Computed values

Si dangling bond (backed by three Si) with added H near the interface of nitrided SiO2 on Si(001), depth in Si = 1.4 Å, relative to interface 1 by DFT-HSE06 (remark: one site in one model; a lower structure may be missing; this method missed its lab check) -> dissociation energy for release of a free H atom, defect charge q = 0 in both initial and final states 3.47 eV, H detachment energy to a free atom (electron chemical potential at the Si valence band top, positive if bound) 3.47 eV, binding energy referenced to a single H atom in vacuum (Fermi level midway between the Si VBM and CBM, positive for exothermic binding) 3.47 eV, energy gained on binding a free hydrogen atom when the Fermi level lies at the conduction band minimum of silicon 3.16 eV